Simulation summary

PBEsol on HSE06 geometries run on 4H-SiC, complex formed by aluminum incorporated on the silicon sublattice and germanium incorporated on the silicon sublattice, 4H polytype, charge 0, spin 1/2, on the hexagonal site of Si and the hexagonal site of Si, about C1 symmetry, nucleus: C with 3 Si at 1.85 to 1.87 Å and 1 Al at 2.01 Å, with the most spin (remark: probably depends on the cell's size) finished: isotropic ¹³C hyperfine coupling a = 6.49 MHz, axial ¹³C hyperfine coupling b (A∥ = a + 2b) = 10.4 MHz, net spin on the atom (in its Voronoi cell) = 0.103 electrons